Formula	Symmetry	System	Functional	Remark	Result
WZrMo₂Se₈	Pmm2, #25	-	GFN1-xTB (tight binding)	doubtful: it relaxed to a cell whose proportions differ from the given one's by over 8%	D(E) averaged from about 0.4 eV below to about 0.4 eV above E_F 0.373 states/eV per atom; shear modulus (VRH average) 18.71 GPa; Hill-averaged Young's modulus 49.31 GPa; highest Gamma-point phonon wavenumber of the calculated cell 281.1 1/cm; mixing energy relative to WMo₃Se₈ and WZr₃Se₈ in the Pmm2 structure 4.744 meV/atom
ordered Ga₀.₂Al₀.₈P	Cm, #8	neutral missing phosphorus atom (V_P) (site 2 of 5), pure-element reservoirs, 30-atom supercell	GGA-PBEsol	-	formation energy E_f 4.01 eV
W3MoS7Te	Cm	sheet, 2 layers	PBE+D3(BJ)	-	harmonic mean of the directional hole effective masses 1.203 mₑ
In₂GaAlN₄	Cm, #8	-	GGA-PBE	-	lattice parameter along the a axis 12.36 Å; unit-cell edge length b 3.361 Å; cell length c 5.865 Å
BaCaH₄Ge₂O₈	I4̄, #82	-	WC	doubtful: it includes the strain energy of another functional's geometry	ΔH_f -1.92 eV atom⁻¹
Zn3Si2GeS9	-	sheet	rSCAN	-	D(E) averaged from about 0.4 eV below to about 0.4 eV above E_F 0.210 states/eV per atom
Fe₂Ni₃	-	(100)-oriented slab, t_film ≈ 7 Å, surface ∥ parent {211}_cubic	GGA-PBE	-	D(E) averaged from about 0.2 eV below to about 0.2 eV above E_F 1.028 states/eV per atom; spin polarization ratio near the Fermi energy -67.65 %; maximum site-projected spin moment 2.866 μ_B
ordered Mg₀.₅Zn₀.₅O	R3̄m, #166	substitutional fluorine on the oxygen site (F_O) (next to 3 Mg and 3 Zn), site fraction 1/16	SevenNet-l3i5+D3(BJ) (machine-learned potential)	-	substitution energy E_sub 0.71 eV